Calculated properties

The (113) facet of tetragonal Pt1 Rh1 Sn2 Sr1 (P4/nmm) was studied in r2SCAN, where its surface formation energy equals 1.05 J m-2.
A Sb atom occupying a Te lattice site (Sb(Te)) in tetragonal Cd3 Mg2 S4 Te1 (I-4m2) was studied in r²SCAN+rVV10, against HSE06's band edges, where its EA − EV equals 1.09 eV and its depth of the deepest CTL from the closest band edge equals 0.68 eV.
Within RPBE, the (110) surface of Rb3Pt4Tl4 (I-43m) is found to have a vacuum work function of 1.90 eV.
orthorhombic Ba1 O5 Ti2 (Pnma) was studied in HSE06 with spin-orbit coupling where it matters, over all directions, where its electron effective mass equals 2.05 m₀.
Within r²SCAN, against HSE06's band edges, Cu on Be's site in Be2Sn2AsP3 (C2) is found to have an EA − EV of 0.16 eV and a depth of the deepest CTL from the closest band edge of 0.16 eV.
Within HSE06, antifluorite Mg2Ge (Fm-3m) is found to have a ΔHf of -0.32 eV atom⁻¹. As measured, it has a formation enthalpy of -115 kJ/mol (CaF2 type (C1), 298 K).
triclinic Cd8 Mg3 Sr1 Te12 (P1) was studied in HSEsol, where its ΔHf equals -0.73 eV atom⁻¹.
Within r2SCAN, rhombohedral Ba3 Ir1 Na1 O6 (R-3c) is found to have a computed band-gap energy of 0.28 eV.
Within r²SCAN+rVV10, rhombohedral In16 Nb15 O48 Pt1 (R3) is found to have a volume per atom of 16.3 Å3/atom.
Within r2SCAN, a dilute Cu solute in ZrFe3 (P63/mmc) is found to have a dissolution energy of copper of 0.25 eV, a heat of solution of copper at its solubility limit of 0.32 eV, a change in crystal volume on incorporating a single copper impurity of 0.6 Å^3 and a ΔH_sol(saturation) − ΔH_sol(elemental reference) of 0.07 eV.
triclinic Cr1 O6 Ti2 (P-1) was studied in r²SCAN+U, where its compression modulus equals 168 GPa.
orthorhombic Sc6 Te2 Zn1 (Pnma) was studied in r²SCAN+rVV10, where its ΔHf equals -0.72 eV atom⁻¹.